DFT results

At the DFT-PBEsol level, a (100)-oriented Al₄CuRu surface (I422) (5.9-Å-thick slab) shows a density of states N(E) averaged over approximately EF ± 0.2 eV of 0.712 states/eV per atom.
According to rev-vdW-DF2, a film, in (112̄0) orientation, of HfB₂ (approx. thickness 8 Å, Lu instead of the outermost Hf) has a density of states N(E) averaged over approximately EF ± 0.2 eV of 0.338 states/eV per atom.
At the DFT-PBEsol level, the (110) surface of TiCrN2 (P4/mmm) (4.2 Å film) shows a density of states N(E) averaged over approximately EF ± 0.2 eV of 0.545 states/eV per atom, a spin polarisation near the Fermi level of 16.55 % and a largest on-site spin moment of 1.567 μ_B.
At the DFT-PBEsol level, a (110)-oriented AlCo₂Nb surface (P4/mmm) (3.9-Å-thick slab) shows a density of states N(E) averaged over approximately EF ± 0.2 eV of 0.996 states/eV per atom.